RPBE//rev-vdW-DF2 run on C6H6 adlayer on the Mo(111) surface, periodic surface cell of 1.55 square nanometres (remark: not checked against measurements; a forced packing, past saturation) finished: adsorption energy per adsorbate averaged over the adlayer, 3.2 per square nanometre, negative if bound = 0.56 eV
RPBE//rev-vdW-DF2 run on an adlayer of N(CH3)3 on Rh(111), 1.01 nm² cell (remark: at best metastable in rev-vdW-DF2) finished: adsorption energy per adsorbate averaged over the adlayer, 4.0 per square nanometre, negative if bound = 0.83 eV
RPBE//rev-vdW-DF2 run on CO-covered Ni-terminated δ-Ni2Si(100), indexed with b < a < c, periodic surface cell of 1.05 square nanometres (remark: not checked against measurements; the surface itself rearranges; a forced packing, past saturation) finished: adsorption energy per adsorbate averaged over the adlayer, 13.4 per square nanometre, negative if bound = -0.28 eV, adsorption energy per adsorbate averaged over the adlayer, 14.3 per square nanometre, negative if bound = -0.16 eV
RPBE//rev-vdW-DF2 run on CO* adlayer on β-Mo2N(001) (Mo/N termination), periodic surface cell of 1.08 square nanometres (remark: not checked against measurements) finished: adsorption energy per adsorbate averaged over the adlayer, 0.9 per square nanometre, negative if bound = -1.38 eV, adsorption energy per adsorbate averaged over the adlayer, 3.7 per square nanometre, negative if bound = -1.19 eV, adsorption energy per adsorbate averaged over the adlayer, 5.6 per square nanometre, negative if bound = -0.93 eV, adsorption energy per adsorbate averaged over the adlayer, 9.3 per square nanometre, negative if bound = -1.09 eV, adsorption energy per adsorbate averaged over the adlayer, 11.1 per square nanometre, negative if bound = -0.97 eV, adsorption energy per adsorbate averaged over the adlayer, 12.0 per square nanometre, negative if bound = -0.79 eV
RPBE//rev-vdW-DF2 run on an adlayer of CO on Ru/Si-terminated CsCl-type RuSi(110), 0.97 nm² cell (remark: not checked against measurements) finished: adsorption energy per adsorbate averaged over the adlayer, 1.0 per square nanometre, negative if bound = -1.40 eV, adsorption energy per adsorbate averaged over the adlayer, 4.1 per square nanometre, negative if bound = -1.30 eV, adsorption energy per adsorbate averaged over the adlayer, 6.2 per square nanometre, negative if bound = -1.22 eV, adsorption energy per adsorbate averaged over the adlayer, 8.2 per square nanometre, negative if bound = -1.10 eV, adsorption energy per adsorbate averaged over the adlayer, 9.3 per square nanometre, negative if bound = -0.92 eV, adsorption energy per adsorbate averaged over the adlayer, 10.3 per square nanometre, negative if bound = -0.76 eV
optB88-vdW//rev-vdW-DF2 run on (100) facet of CoSi, Co/Si-terminated, with adsorbed NH3, periodic surface cell of 1.17 square nanometres (remark: not checked against measurements) finished: adsorption energy per adsorbate averaged over the adlayer, 0.9 per square nanometre, negative if bound = -1.21 eV, adsorption energy per adsorbate averaged over the adlayer, 3.4 per square nanometre, negative if bound = -1.03 eV, adsorption energy per adsorbate averaged over the adlayer, 5.1 per square nanometre, negative if bound = -0.91 eV
RPBE//rev-vdW-DF2 run on an adlayer of cod on Pt(111), 1.29 nm² cell, cod: 1,5-cyclooctadiene (remark: not checked against measurements) finished: adsorption energy per adsorbate averaged over the adlayer, 0.8 per square nanometre, negative if bound = -0.20 eV, adsorption energy per adsorbate averaged over the adlayer, 1.6 per square nanometre, negative if bound = 0.19 eV, adsorption energy per adsorbate averaged over the adlayer, 2.3 per square nanometre, negative if bound = 0.16 eV, adsorption energy per adsorbate averaged over the adlayer, 3.1 per square nanometre, negative if bound = 0.05 eV
rev-vdW-DF2 run on layer of surface-bound PF3 on (010)-oriented NiSi with nickel–silicon termination (unit cell with b < a < c), periodic surface cell of 1.16 square nanometres (remark: not checked against measurements; the surface itself rearranges) finished: adsorption energy per adsorbate averaged over the adlayer, 4.3 per square nanometre, negative if bound = -1.00 eV, adsorption energy per adsorbate averaged over the adlayer, 5.2 per square nanometre, negative if bound = -0.94 eV
rev-vdW-DF2 run on NH3-covered Sc/Si-terminated ScSi(010) (c < a < b setting), periodic surface cell of 1.16 square nanometres (remark: not checked against measurements; the program warned about an electronic state) finished: adsorption energy per adsorbate averaged over the adlayer, 5.2 per square nanometre, negative if bound = -0.97 eV, adsorption energy per adsorbate averaged over the adlayer, 6.9 per square nanometre, negative if bound = -0.94 eV, adsorption energy per adsorbate averaged over the adlayer, 7.7 per square nanometre, negative if bound = -0.82 eV
rev-vdW-DF2 run on (100) facet of HfN, Hf/N-terminated, with adsorbed NH3, periodic surface cell of 1.03 square nanometres (remark: not checked against measurements; the program warned about an electronic state) finished: adsorption energy per adsorbate averaged over the adlayer, 1.0 per square nanometre, negative if bound = -1.07 eV, adsorption energy per adsorbate averaged over the adlayer, 1.9 per square nanometre, negative if bound = -1.08 eV, adsorption energy per adsorbate averaged over the adlayer, 2.9 per square nanometre, negative if bound = -1.06 eV, adsorption energy per adsorbate averaged over the adlayer, 3.9 per square nanometre, negative if bound = -1.06 eV, adsorption energy per adsorbate averaged over the adlayer, 4.9 per square nanometre, negative if bound = -1.05 eV, adsorption energy per adsorbate averaged over the adlayer, 5.8 per square nanometre, negative if bound = -1.02 eV
RPBE//rev-vdW-DF2 run on an adlayer of atomic Zn on Ni(111), 0.85 nm² cell (remark: not checked against measurements; lies above a mixture of thinner and denser layers in rev-vdW-DF2) finished: adsorption energy per adsorbate averaged over the adlayer, 4.7 per square nanometre, negative if bound = -1.09 eV, adsorption energy per adsorbate averaged over the adlayer, 7.1 per square nanometre, negative if bound = -1.17 eV, adsorption energy per adsorbate averaged over the adlayer, 9.4 per square nanometre, negative if bound = -1.16 eV
optB88-vdW//rev-vdW-DF2 run on an adlayer of dmbd on Ru(10-11), 1.59 nm² cell, dmbd: 2,3-dimethylbutadiene (remark: not checked against measurements) finished: adsorption energy per adsorbate averaged over the adlayer, 0.6 per square nanometre, negative if bound = -2.62 eV, adsorption energy per adsorbate averaged over the adlayer, 1.3 per square nanometre, negative if bound = -2.45 eV, adsorption energy per adsorbate averaged over the adlayer, 1.9 per square nanometre, negative if bound = -2.47 eV, adsorption energy per adsorbate averaged over the adlayer, 2.5 per square nanometre, negative if bound = -2.40 eV, adsorption energy per adsorbate averaged over the adlayer, 3.2 per square nanometre, negative if bound = -1.85 eV, adsorption energy per adsorbate averaged over the adlayer, 3.8 per square nanometre, negative if bound = -1.47 eV